DFT results

| formula | system | functional | remark | result |
|---|---|---|---|---|
| (0001) face of beta-Si3N4 bearing 6.0 NH2 and 6.0 NH species per square nanometre | N atom (in C2H10HfN3; bonded to 2 H and Hf; one of 2 alike) of the adsorbed product of the step N-Hf(NH2)(NMe2)2* + NH3 → N-Hf(NH2)2(NMe2)* + HNMe2 (earlier: Hf(NMe2)4 binds at N-H and loses NMe2 as HNMe2, then NH3 replaces the grafted group's NMe2 with NH2, releasing HNMe2), areal coverage of 0.67 per square nanometer | r²SCAN ΔSCF on r²SCAN+rVV10 geometries | its lab check passed, but had no case like this; the product may have lower forms | binding energy Eb of the nitrogen 1s level with respect to the vacuum level of the surface without adsorbates (calibrated to one measured line) 401.00 eV; N 1s relative binding energy (substrate line set to zero) 0.58 eV; initial-state component of the N 1s binding energy shift with respect to the substrate line -0.26 eV; final-state relaxation term in BE(N 1s) − BE(substrate N 1s) 0.84 eV |
| hydroxylated α-cristobalite SiO2(101) (single silanols, 4.9 OH/nm²) | N atom (in a molecule with no bond to the surface; bonded to 2 C; accepting an H bond from O) of intact adsorbed pyridine, areal coverage of 0.61 per square nanometer | r²SCAN ΔSCF on r²SCAN+rVV10 geometries | its lab check passed, but had no case like this | binding energy Eb of the nitrogen 1s level with respect to the vacuum level of the surface without adsorbates (calibrated to one measured line) 405.05 eV |